First-principles data

Bi$_2$SeBr in No. 166 by r2SCAN+rVV10 → density ρ 7.22 g/cm3, E$_{hull}$ (compound itself excluded from the hull) 26 meV/atom, cohesive energy 2.77 eV per atom, density of states at the Fermi energy 0.09 per eV per atom
Be$_2$HfF$_8$ in No. 82 by DFT (r2SCAN) → density ρ 5.13 g/cm3, E$_{hull}$ (compound itself excluded from the hull) 78 meV/atom, cohesive energy 5.59 eV per atom
NaGaSe2 in I-42d by r2SCAN+rVV10 → density ρ 4.04 g/cm3, cohesive energy 3.39 eV per atom
LuY2Tc in Pnma by DFT (r2SCAN) → density ρ 7.14 g/cm3, E$_{hull}$ (compound itself excluded from the hull) 42 meV/atom, cohesive energy 4.78 eV per atom, density of states at the Fermi energy 0.82 per eV per atom